Simulation summary

LAK + Boltzmann transport gives Al-terminated D023 Al3Zr(101) with a flat, clean surface (cut with its top layer 0.49 Å above the next (Al) layer, termination variant 2, primitive surface cell) (remark: the same calculation in r2SCAN missed its lab check on pure metals) a diffuseness 1 - p of electron scattering (share of drift momentum lost, 0 if specular) of 0.552, an added resistivity times thickness per surface of a thick film (averaged over current directions) of 26.44 μΩ cm nm, an added resistivity times thickness per surface of a thick film (current along [010]) of 7.23 μΩ cm nm, an added resistivity times thickness per surface of a thick film (current along [10-1]) of 45.88 μΩ cm nm, a diffuseness 1 - p of electron scattering (share of drift momentum lost, 0 if specular) (before relaxation) of 0.530 and an added resistivity times thickness per surface of a thick film (if it were fully diffuse) of 47.87 μΩ cm nm.

r²SCAN on HSE06 geometries gives substitutional Se on the O site (SeO) in alpha-quartz SiO₂ (space group P3₂21) (charge -1, spin 1/2, about C1 symmetry, nucleus: O with 2 Si at 1.61 to 1.62 Å, 4.97 Å from the atom with the most spin) (remark: this charge is never the stable one; in a test radical the isotropic part was over 25% off the all-electron value) an isotropic ¹⁷O hyperfine coupling a of -15.0 MHz and an axial ¹⁷O hyperfine coupling b (A∥ = a + 2b) of -1.28 MHz.

r²SCAN ΔSCF gives an O atom (of a hydroxyl; neighbours Ga at 1.87 Å (which has 4 O), Ga at 1.92 Å (5 O); H at 1.004 Å; 1.0 Å from the defect) at an O vacancy holding two H (charge +2; as one H on metal and a hydroxyl; the missing O was bonded to 2 Ga and 1 Zn; nearest metals Ga at 1.8 Å, Ga at 1.9 Å, Zn at 2.1 Å, Ga at 2.5 Å and Ga at 3.7 Å) in amorphous phase of In-Ga-Zn-O with 2:1:1 cation stoichiometry (remark: a learned potential made the glass; without the cell's charged background, about 0.2 eV higher per unit of positive charge) a core-level O 1s binding-energy shift (relative to its element's mean in the defect-free film) of 1.93 eV.

scalar-relativistic Hartree-Fock predicts that a two-atom system of uncharged H and Ti in free space (lowest electronic state found, unrestricted calculation) (remark: unlike r2SCAN's) has a net number of unpaired spins (0.5 Å apart) of 1, a net number of unpaired spins (0.6 Å apart) of 1, a net number of unpaired spins (0.9 Å apart) of 1, a net number of unpaired spins (1 Å apart) of 1 and a net number of unpaired spins (1.1 Å apart) of 1.

ωB97X-D3(BJ) predicts that the transition state of the gas-phase reaction Mo(MeCp)(CO)2(NO) + C6H5OH → Mo(OC6H5)(CO)2(NO) + MeCpH (singlet path; second reactant: a molecular model of a phenolic hydroxyl; surface modeled: an oxidised carbon mask, or a resist; MeCpH: 1-methylcyclopentadiene) has a magnitude of the imaginary frequency of 1077 cm-1 and a total Hirshfeld charge on the first reactant's atoms of 0.12 e.

ωB97M-V//ωB97X-D3(BJ) predicts that gaseous Ir(Me-amd)(CO) (name: carbonyl(N,N'-dimethylacetamidinato)iridium) (remark: not checked against measurements) has a vertical ionization energy of 6.98 eV, an adiabatic ionization energy of 6.70 eV, a vertical electron affinity of 0.57 eV, an adiabatic electron affinity (the anion is rearranged) of 1.32 eV and an anion vertical detachment energy (the anion is rearranged) of 2.63 eV.

r²SCAN on r²SCAN+rVV10 geometries predicts that a C atom (bonded to 3 H and C) of intact adsorbed HexSH on bare (110)-oriented molybdenum surface (0.89 nm⁻² coverage) (remark: at best metastable, as a reacted form is lower; the hole is probably overscreened in this small cell) has a Bader charge of C (with the core hole, counting its charge) of -1.12 e and an adsorbate's gain of Bader electrons with the core hole (which overstates the charge transfer) of 0.39.

r²SCAN+rVV10 gives the reaction [C6H17N2Si]* + CoCp2 → C5H5* + [C6H17N2Si]Co(C5H5)* (CoCp2 = bis(cyclopentadienyl)cobalt) at a full inhibitor layer of bis(dimethylamino)dimethylsilane (bound by SiMe2(NMe2)2 → SiC6H17N2* + ½ H2; 0.7 per nm²) on Co (0001), bare (A = 1.47 nm² per cell) a reacting Co-N distance at the transition state of 3.77 Å, a reacting Co-C distance at the transition state (shortest of 6) of 2.04 Å and a reacting Co-C distance at the transition state (longest of 6) of 3.19 Å.